Computed values

orthorhombic Hf0.5Zr0.5O2(100) on amorphous SiO2, Hf atom (bonded to 5 O at 1.94 to 2.16 Å; 2.3 Å from the defect's centre; 1.1 Å into the orthorhombic Hf0.5Zr0.5O2 from the interface) at an O vacancy (charge 0; 0.6 Å into the amorphous SiO2 from the interface) in a stack / r2SCAN ΔSCF on HSE06 geometries (remark: atoms' shifts narrowly missed their lab check; one small model of the interface; the alloy is an ordered stand-in; includes a wider rearrangement of the stack; the frozen core made Hf's shifts 21% too large in test molecules) / ΔE_B(Hf 4f) relative to the mean defect-free o-Hf0.5Zr0.5O2 line: 0.08 eV